Simulation summary

Within HSE06 at r2SCAN's lattice, a vacant nitrogen site paired with a substitutional carbon impurity at the nitrogen site in β-Si3N4 (P63/m) (charge +2, C1 but nearly Cs symmetry) (remark: the structure may be metastable in r2SCAN) is found to have a length of the shortest C–Si bond at the defect center of 1.680 Å.